First-principles data

intermetallic CoCu3 (Cmmm, no. 65); SevenNet-0 (machine-learned potential); lowest optical phonon at the zone centre (negative if imaginary) 103.3 cm⁻¹
cubic potassium niobate, lattice fixed to that of AgNbO3; LAK; lowest optical phonon at the zone centre (negative if imaginary) -254.9 cm⁻¹
ordered CdS0.5Te0.5 (P3m1, no. 156), (0001) plane strained biaxially by +2%; PET-OMat-S (machine-learned potential); lowest optical phonon at the zone centre (negative if imaginary) 33.56 cm⁻¹
InAl2P2Sb (P3m1, no. 156); PBEsol; lowest optical phonon at the zone centre (negative if imaginary) 45.61 cm⁻¹
B2NP (R3m), -2.4% biaxial strain in the (0001) plane; PET-OMAD-S (machine-learned potential); lowest optical phonon at the zone centre (negative if imaginary) 280.5 cm⁻¹
ordered Cd0.5Zn0.5S0.5Se0.5 (P3m1, no. 156), uniaxial [0001] strain of +2.4%; PBEsol; lowest optical phonon at the zone centre (negative if imaginary) 47.59 cm⁻¹
ordered CdS0.5Se0.5 (P4/mmm, no. 123), uniaxial [001] strain of -0.8%; r2SCAN+D4; lowest optical phonon at the zone centre (negative if imaginary) 41.33 cm⁻¹
Sc6Lu2CN (Fm-3m); PBE; lowest optical phonon at the zone centre (negative if imaginary) 59.39 cm⁻¹